Computed values

Formula; Symmetry; Case; Functional; Remark; Result
Rh atom inserted into amorphous MgSiO₃; -; charge +1, mean over cells; PBEsol on r2SCAN geometries; "not checked against measurements; a learned potential made the glass; the glass settles at the lowest site, which raises the barrier"; activation barrier for moving 10 Å from the ground-state site 2.26 eV
reaction SiH₃N(CH₃)₂* → N(CH₃)₂* + SiH₃* on the Co/Si termination of CoSi(100) precovered by acac at 2.6 per nm²; -; 1.56 nm² cell, acac: acetylacetonate; r2SCAN+rVV10//rev-vdW-DF2; "the same calculation in rev-vdW-DF2 missed its lab check on clean surfaces' barriers; the energy of spin polarization is rev-vdW-DF2's; only an estimate, as no saddle converged; the slab's lower magnetic state isn't used; it binds differently on the clean surface; the clean surface's cell may differ in width"; change in transition-state energy from the clean surface, with both energies relative to the gas 2.29 eV
NiSi; Pnma; free-standing 1.28 nm thick (100) film, 20 atomic layers, both faces Si-terminated and cut 0.87 Å above the next Ni layer, with 5.4 H atoms/nm² adsorbed in an ordered layer on the top face, 300 K, current along [010]; PBEsol on rescaled r2SCAN geometries; not checked against measurements; "ballistic conductance per unit width G/W 7.08 G₀/nm; Sharvin conductance per unit area 0.430 ×10¹⁵ S/m²; specific ballistic conductance (G/A) divided by its bulk value 0.744; conductivity normalised by its bulk value at the same constant τ 0.499; G_bal/G_bal,clean along the same crystal direction 0.809"
entrance-channel complex of the gas-phase MoI₄ + SiH₂Cl₂ → Mo(SiHCl₂)I₃ + HI silylation; -; triplet; PW6B95-D3(BJ)//ωB97X-D3(BJ); not checked against measurements; H_rel (298 K, separated reactants as zero) -16.4 kJ/mol
zero-bias junction of FE Hf₀.₅Zr₀.₅O₂(001) (Pca2_1) with Ta-terminated TaN(111) on both sides; -; 8 cation planes thick, ordered alloy, rock-salt TaN strained to fit the film, abrupt single-domain model, polarization counted from cubic fluorite, with 1/2 N added for each outermost cation at its top interface, polarized away from the top interface, planes counted from the interface that the polarization points away from; r2SCAN+rVV10; "not checked against measurements; an electrode reconstructed"; "layer-projected DOS at the Fermi energy, cation layer 7 0.0074 per eV per cation; layer-projected DOS at the Fermi energy, cation layer 8 0.17 per eV per cation"
gas-phase protolysis WH2Cp2 + CH3CH2OH → WH2(CH3CH2O)Cp + CpH; -; -; transition-state theory with Eckart tunneling on PW6B95-D3(BJ)//ωB97X-D3(BJ); "the same calculation in ωB97M-V missed its lab check on rates; part of the path wasn't followed, so the barrier may be higher"; "log10 rate constant (cm3 molecule-1 s-1, 100 °C, high-P limit) -36.4; log10 rate constant (cm3 molecule-1 s-1, 200 °C, high-P limit) -32.0; log10 rate constant (cm3 molecule-1 s-1, 300 °C, high-P limit) -29.1; log10 rate constant (cm3 molecule-1 s-1, 400 °C, high-P limit) -27.0"
β-Si3N4(0001) with 6.0 NH2 and 6.0 NH per nm²; -; band of the rock of NH2 bonded to Si (5 modes per cell) at the reacting site before the step Ru(dmbd)(CO)3 → Ru(dmbd)(CO)2* + CO (dmbd = 2,3-dimethylbutadiene), 1.5 nm² cell; rev-vdW-DF2; not checked against measurements; out-of-plane IR intensity per cell 6.7 km/mol
3C-SiC (F-43m) with Mn on 3.12% of the C sites (1.5×10²¹ cm⁻³); -; periodic array of neutral dopants, at the undoped r2SCAN lattice, site symmetry m, no spin-orbit coupling; TASK on r2SCAN geometries; "not checked against measurements; another form is close in energy, and other methods may prefer it"; "theoretical majority-channel Mn d gap-level centroid, E − E_VBM 0.50 eV; theoretical onset of the majority-spin Mn d-derived gap states above the VBM -0.62 eV; theoretical majority-spin Mn d gap-level top, E − E_VBM 1.12 eV; filling of the majority-spin Mn d level in the gap 100 %; Mn-projected weight of the spin-majority Mn d gap state 61 %"
F-43m BP with [Si_B] = 1.3×10²¹ cm⁻³ (3.12% of B sites); -; periodic array of neutral dopants, at the undoped r2SCAN lattice, no spin-orbit coupling; LAK on r2SCAN geometries; not checked against measurements; theoretical undoped host band gap 1.767 eV
Ti₂AlC; P6₃/mmc; vacancy-assisted Nb migration, on Al's site, paired with a vacancy of Al; RPBE on r2SCAN geometries; "the same calculation in r2SCAN missed its lab check; an upper bound; diffusion in real samples may be far faster"; activation energy for diffusion including the vacancy formation energy relative to bulk aluminum 3.33 eV
monoclinic HfO2; P21/c; Mg on Hf's site next to Sn on Hf's site, charge -1, spin 1/2, about C1 symmetry, nucleus: Hf with 7 O at 2.03 to 2.21 Å, 2.17 Å from the atom with the most spin; HSE06 hybrid DFT; "this charge is never the stable one; the isotropic part lacks core polarization"; "isotropic component of the ¹⁷⁷Hf hyperfine tensor -19.6 MHz; ¹⁷⁷Hf dipolar HFC A_dip (A∥ = A_iso + 2A_dip) -0.86 MHz"
[Ba(C₆H₅O₇)(OH)(H₂O)₆]²⁻ in aqueous solution; -; "distorted bicapped square antiprismatic, singlet, ligand bound by 1 alcohol OH and 2 carboxyl O, protonated at coordinated alcohol O; ligand, in any protonation state: citrate"; B3LYP-D4/C-PCM with no outer waters; -; harmonic frequency of the highest-energy normal mode 3828 cm^-1